First-principles data

HSE06 on r2SCAN geometries run on amorphous In-Ga oxide (In:Ga = 1:2), Ga atom (bonded to 5 O; 3.76 Å from the defect) at an O vacancy with one H 3.6 Å away (charge -1; as H on metal; the missing O was bonded to 1 In and 2 Ga; the metals nearest to the vacant site are In at 1.5 Å, Ga at 1.7 Å, In at 2.5 Å, Ga at 3.0 Å and Ga at 3.3 Å) (remark: such values missed their lab check; a learned potential made the glass; metals trap two of the electrons, and in HSE06 such forms are almost never as stable as charge +1; the sign means little, as η is near 1) finished: ⁷¹Ga NMR quadrupolar coupling parameter C_Q = -12.5 MHz
r2SCAN-D4/SMD//B3LYP-D4 run on the aqueous cleavage of the Ti-N bond of Ti(OOH)(OH)2-NHTi(OH)3 (a cluster model of titanium nitride in peroxide) by HF with H3O⁺, 3 further explicit waters, etchant at 1 mol/L, its parts already together, a path on which the metal first binds the new group (remark: this method missed its lab check; the change with temperature is unreliable; the metal has fewer neighbors than in many solids, so may react far more easily than its film; the metal may hold too few waters; ωB97M-V's barriers on metals are below measured ones; forms with a further bridge, which can be much lower, were left out) finished: log10 of the Eyring rate constant per bond (s⁻¹) at 80 °C and 1 M preassociated etchant = 8.2
RPBE//r2SCAN+rVV10 run on bulk solid phase of GaF3 in R-3c, etch reaction GaF3(s) + en(g) → GaF3(en)(g) (en = ethylenediamine) (remark: only r2SCAN+rVV10 has a lab check's verdict) finished: overall reaction energy per atom removed = -0.29 eV
rev-vdW-DF2 run on unmodified platinum (111), ordered monolayer of the phosphonic acid C10H6F17O3P (R-PO(OH)2 → RPO3H* + ½ H2, R = 1H,1H,2H,2H-perfluorodecyl) (remark: this kind of calculation missed its lab check) finished: surface density that minimises the energy per adsorbed molecule (2.5, 3 and 3.75 compared) = 3.00 molecules/nm²
HSE06 run on 4H-silicon carbide, defect pair of O in an interstitial position and a Si antisite on the C site (O_i–Si_C), 4H polytype, charge -1, spin 1/2, on the hexagonal site of C, about Cs symmetry, nucleus: Si with 1 O at 1.82 Å, 3 C at 1.89 to 1.90 Å and 1 Si at 2.24 Å, 2.24 Å from the atom with the most spin (remark: this charge is never the stable one; the isotropic part lacks core polarization) finished: ²⁹Si isotropic hf coupling (Axx + Ayy + Azz)/3 = -68.8 MHz, ²⁹Si dipolar hyperfine coupling T (A∥ = a_iso + 2T) = -22.4 MHz
HSE06-D3(BJ)//r2SCAN+rVV10 run on otherwise hydrogen-covered Ge0.875Sn0.125(001)-(2×1) surface, epitaxially strained to the Ge lattice parameter (−1.9%), reaction Si2H6(g) → SiH3* + SiH3* (dissociative adsorption) at the two atoms of one dimer (bare Ge and bare Ge), 2.56 nm² cell (remark: r2SCAN+rVV10 missed its lab check on barriers; one random arrangement of the alloy) finished: activation energy from the adsorbed state = 0.33 eV, saddle-point energy relative to the separated reactants = -0.28 eV, reverse barrier height Eb,rev = 1.93 eV, overall energy barrier (largest rise from any state to a later one) = 0.33 eV
r2SCAN+rVV10 run on bare C54-TiSi2(001), surface Ti atom (bonded to 8 Si, and to C and Ru of the adsorbate; level with the adsorbate-free surface's top heavy atom; one of 2 alike) beside intact adsorbed RuCp2, coverage 0.64 per nm² (remark: the thin slab distorts; the surface is metastable, as it has a lower form; partly dissociated, with a bond stretched by over 18%; a bond of the surface opens) finished: shortest Ti–Si bond = 2.56 Å, max. Ti-Si bond distance = 3.03 Å, titanium–carbon bond distance to the adsorbate = 2.37 Å, titanium–ruthenium bond distance to the adsorbate = 2.65 Å
transition-state theory on ωB97M-V//r2SCAN+rVV10 run on β-phase Si3N4(0001) with mixed surface termination, 6.0 NH2 plus 6.0 NH per nm², etch step (*N)2SiF2 + HCl(g) → (*N)SiClF2 + *NH (HCl breaking the Si-N back bond; once the site has reacted with 1 HF; the site also has a dative bond to *NH2), 1.50 nm² cell (remark: r2SCAN+rVV10 missed its lab check on barriers; a higher saddle may lie on the way; a lower path may exist) finished: log10 of the reaction rate per free site (s⁻¹) from the gas at 1 Torr and 250 °C = -17.5, log10 of the reaction rate per free site (s⁻¹) from the gas at 1 Torr and 600 °C = -9.7, log10 of the rate constant (s⁻¹) from the adsorbed state at 25 °C = -35.1, log10 of the rate constant (s⁻¹) from the adsorbed state at 250 °C = -14.7, log10 of the rate constant (s⁻¹) from the adsorbed state at 600 °C = -3.8
binary-encounter-Bethe (BEB) theory on G0W0 levels//ωB97X-D3(BJ) run on gaseous SiH2(NCMe), name: (acetonitrile)dihydridosilicon (remark: not checked against measurements) finished: incident electron energy at maximum ionization cross section = 62 eV
ωB97M-V/C-PCM//B3LYP-D4 run on aqueous-phase reaction between NH2OH and SiH(OH)2(SiH3) forming SiH(OH)2(ONH2) and SiH4, undissociated molecules at 1 mol/L in pure water, no explicit solvent (remark: checked against only a few measurements) finished: change in Gibbs energy on reaction at 25 °C = -120.0 kJ/mol
r2SCAN+rVV10 run on otherwise H-covered Si(001)-2×1, band of the umbrella of GeH3 bonded to Ge (one mode per cell) at the reacting site after the step Ge2H6(g) → Ge2H5* + H* (at the two atoms of one dimer (bare Si and bare Si)), 2.4 nm² cell (remark: not checked against measurements; the product may have lower forms) finished: out-of-plane IR intensity per cell = 9.4 km/mol
PBEsol run on 3C-gallium phosphide, C in an interstitial position (C_i), charge +1, 1 unpaired electron (remark: from a small supercell, whose images affect the defect strongly) finished: carbon–phosphorus distance for the 2 closest phosphorus neighbors = 1.76 Å, harmonic carbon–phosphorus stretch constant for the 2 closest phosphorus atoms = 16.1 eV/Å², dNN(C–Ga) = 1.92 Å, k_stretch(C–Ga) for the nearest Ga = 14.6 eV/Å²
PBEsol run on cubic boron arsenide in F-43m, no. 216, defect pair of a B vacancy defect and Zr incorporated on the B sublattice (VB–ZrB), in the lowest form on its migration path (remark: a rival form or path lies close; not checked against measurements) finished: minimum eigenvalue of the elastic dipole tensor P(q = -2), electron chemical potential at the VBM (positive for a defect that expands the host) = -3.6 eV, median eigenvalue of Pij for q = -2 and EF = Ev (positive = lattice expansion) = 20.0 eV, largest principal elastic dipole component, q = -2, Fermi level referenced to and set at the VBM (positive sign for lattice dilation) = 21.7 eV
r2SCAN+rVV10 run on wurtzite-type AlN with strontium substituted on 25% and hafnium on 25% of the cation sites, stress-free, one quasi-random Al24Sr12Hf12N48 cell, uniform polarization reversal through the layered hexagonal structure finished: mean anion–cation relative displacement = 1.079 Å, effective anion charge averaged over the switching path = -3.06 e
ωB97M-V//r2SCAN+rVV10 run on AlN(10-10), with one NH2 on each top Al and one H on each top N, reaction N-H* + N-Ga(NH2)2* → (N)2Ga(NH2)* + NH3 (condensation; following N-H* + GaMe3 → N-GaMe2* + CH4 and then N-GaMe2* + NH3 → N-GaMe(NH2)* + CH4 and then N-GaMe(NH2)* + NH3 → N-Ga(NH2)2* + CH4; the grafted Ga is bonded to one N and one NH2 of the surface), 0.93 nm² cell (remark: not checked against measurements) finished: reaction energy ΔEr to the isolated products = 1.96 eV, E_rxn to the isolated products, best site sampled = 1.58 eV, reaction energy, final state = products on the surface before desorption = 0.49 eV, desorption energy of the volatile product = 1.47 eV
r2SCAN run on 2H-WS2 in P63/mmc, C on S's site, 2H polytype, at the measured lattice, charge -2, C3v symmetry, local vibrational mode: the highest of 3, 2-fold degenerate finished: proportion of the vibrational mode's kinetic energy localised on the carbon of the defect = 0.96
DD-PBE0 on HSE06 geometries run on wurtzite gallium nitride in P63mc, no. 186, defect pair of Mg incorporated on the Ga sublattice and Fe incorporated on the Ga sublattice (MgGa–FeGa), charge -1, spin 5/2, about Cs symmetry, nucleus: N with 3 Ga at 1.94 Å and 1 Fe at 1.98 Å, 1.98 Å from the atom with the most spin, mean of 2 alike finished: a_iso(¹⁴N) = 4.79 MHz, nitrogen-14 anisotropic hyperfine parameter (A∥ − a)/2 = 1.02 MHz, e²Qq/h (¹⁴N) = -0.85 MHz, atomic spin population (Voronoi partitioning) = 0.164 electrons
optB88-vdW//rev-vdW-DF2 run on reaction Ir(MeCp)(chd)* → Ir(cyclo[C(CH2)CHCHCHCH])(chd)* + H* on Ir(111) precovered with 5.6 CO per nm², 1.61 nm² cell, chd: 1,3-cyclohexadiene (remark: the same calculation in rev-vdW-DF2 missed its lab check on clean surfaces' barriers; any barrier to entering the layer is left out) finished: ETS relative to the gas-phase reactant = -0.39 eV
harmonic transition-state theory on optB88-vdW//rev-vdW-DF2 run on reaction HI* → H* + I* on Ru(0001) precovered with 0.6 cymene per nm², 1.59 nm² cell, cymene: p-cymene (remark: the same calculation in rev-vdW-DF2 missed its lab check on clean surfaces' barriers; the path may rise further; any barrier to entering the layer is left out; only an estimate, as no saddle converged) finished: log10(reaction probability per collision from the gas) at 300 °C, site blocking by the layer ignored = 0.0
r2SCAN ΔSCF on r2SCAN+rVV10 geometries run on hydroxylated α-Al2O3(0001) surface with 15.3 bridging OH groups per nm², Al atom (in C4H10AlO; bonded to O and C, and to 3 O of the surface) of the adsorbed product of the step O-H* + AlMe2(OiPr) → O-AlMe(OiPr)* + CH4, coverage 0.73 per nm² (remark: its lab check passed, but had no case like this; its calibration, in a metal, may not carry over; the product may have lower forms) finished: Al 2p3/2 BE (vs. E_vac of the adsorbate-free surface, one-point calibration to experiment) = 77.53 eV
r2SCAN ΔSCF on HSE06 geometries run on orthorhombic Hf0.5Zr0.5O2(100) on amorphous Al2O3, Al atom (bonded to 5 O at 1.82 to 2.02 Å; 2.9 Å from the defect's centre; 2.3 Å into the amorphous Al2O3 from the interface) at interstitial O (charge 0; 4.1 Å into the amorphous Al2O3 from the interface) in a stack (remark: atoms' shifts narrowly missed their lab check; one small model of the interface; the alloy is an ordered stand-in; a lower structure may be missing; the frozen core made Al's shifts 12% off in test molecules) finished: ΔEB(Al 2p) relative to the same atom in the defect-free system = -0.06 eV
RPBE//rev-vdW-DF2 run on the reaction Ni(dmap)2(g) + 3/2 [Al(CH3)2Cl]2(g) → NiAl(s) + 1/2 Al(dmap)(CH3)2(g) + 3/2 Al(dmap)Cl2(g) + 5 CH3(g), dmap: 1-dimethylamino-2-propoxide (remark: this method missed its lab check, putting depositions too far uphill) finished: electronic energy of reaction = 4.72 eV, thermodynamic driving force as ΔG of reaction at 200 °C, each gas at 1 bar = 1.11 eV, thermodynamic driving force as ΔG of reaction at 300 °C, each gas at 1 bar = 0.46 eV, thermodynamic driving force as ΔG of reaction at 400 °C, each gas at 1 bar = -0.18 eV
r2SCAN+rVV10 run on bare buckled-dimer Ge(100), p(2×2) cell, following nitrogen adsorption to 12.5 × 10¹⁴ cm⁻², removal of one surface atom as Ge(g), 1.28 nm² cell (remark: not checked against measurements; a rebuilt layer, which a real surface needn't reach; an upper bound) finished: E_rem, lowest value among the sites found, any ligands sourced from the surface = 4.53 eV
LAK ΔSCF on r2SCAN geometries run on amorphous In-Ga mixed oxide with a molar In-to-Ga ratio of 3:1, Ga atom (neighbours O at 1.83, 1.83, 1.84 and 1.87 Å; nearest metal Ga at 3.14 Å), defect-free, quenched sample 6 (remark: not checked against measurements; a learned potential made the glass) finished: core-electron binding energy shift ΔCEBE of Ga 2p from the Ga mean in the defect-free film = -0.09 eV